Computed values

With r²SCAN+rVV10, we obtain for Rb₆I₂BrCl₃ (space group C2/m, monoclinic) an energy above the convex hull of 17 meV atom⁻¹, a cohesive energy of the solid of 3.13 eV atom⁻¹, a crystal density of 3.29 g/cm^3 and a DFT+SOC formation energy of -2.020 eV atom⁻¹.